We ran r2SCAN on a free-standing 0.75 nm diameter [111] nanowire of Ta (space group Im-3m) (7 atoms per repeat) and found that its bond deficit of the ideal cut normalised to the bulk bond count (r_cut = 3.44 Å) is 37 % and its proportion of under-coordinated atoms in the unrelaxed, as-cut geometry is 86 %.
We ran r2SCAN on a free-standing 0.87 nm diameter [100] nanowire of Au (space group Fm-3m) (14 atoms per repeat) and found that its bond deficit of the ideal cut normalised to the bulk bond count (r_cut = 3.5 Å) is 33 % and its proportion of under-coordinated atoms in the unrelaxed, as-cut geometry is 86 %.
When a free-standing wire, 0.77 nm across and running along [001], of MoSi2 (space group I4/mmm) (27-atom Mo9Si18 repeat unit) is calculated with r2SCAN, the bond deficit of the ideal cut normalised to the bulk bond count (r_cut = 3.13 Å) is 27 % and the proportion of under-coordinated atoms in the unrelaxed, as-cut geometry is 89 %.
When a free-standing wire, 1.35 nm across and running along [110], of CuAl2 (space group I4/mcm) (84-atom Al56Cu28 repeat unit) is calculated with r2SCAN, the bond deficit of the ideal cut normalised to the bulk bond count (r_cut = 3.06 Å) is 18 % and the proportion of under-coordinated atoms in the unrelaxed, as-cut geometry is 60 %.
We ran r2SCAN on a free-standing 1.84 nm diameter [110] nanowire of IrAl (space group Pm-3m) (84 atoms per repeat, as Al42Ir42) and found that its bond deficit of the ideal cut normalised to the bulk bond count (r_cut = 3.11 Å) is 15 % and its proportion of under-coordinated atoms in the unrelaxed, as-cut geometry is 48 %.
When a free-standing wire, 0.98 nm across and running along [110], of TiN (space group Fm-3m) (24-atom Ti12N12 repeat unit) is calculated with r2SCAN, the bond deficit of the ideal cut normalised to the bulk bond count (r_cut = 2.54 Å) is 21 % and the proportion of under-coordinated atoms in the unrelaxed, as-cut geometry is 58 %.
We ran r2SCAN on a free-standing wire, 0.95 nm across and running along [100], of IrSi (space group Pnma) (28-atom Ir14Si14 repeat unit) and found that its bond deficit of the ideal cut normalised to the bulk bond count (r_cut = 2.89 Å) is 21 % and its proportion of under-coordinated atoms in the unrelaxed, as-cut geometry is 71 %.
We ran r2SCAN on a free-standing wire, 1.58 nm across and running along [2-1-10], of MoP (space group P-6m2) (44-atom Mo22P22 repeat unit) and found that its bond deficit of the ideal cut normalised to the bulk bond count (r_cut = 2.94 Å) is 15 % and its proportion of under-coordinated atoms in the unrelaxed, as-cut geometry is 41 %.